Calculated properties

PBE0@PBE run on Zn₂HgCdS₄ (#8), -2.4% (010) biaxial strain finished: calculated minimum direct energy gap = 2.616 eV